Formula  Symmetry  Case  Method  Remark  γ_surf [J m-2]  measured
MgAl2O4 spinel  Fd-3m  (311) surface  r²SCAN  may be polar  2.0  MgAl2O4 (spinel, Fd-3m): mean surface energy 1.8 J/m² (surface enthalpy, average over faces, derived indirectly, oxide melt solution calorimetry)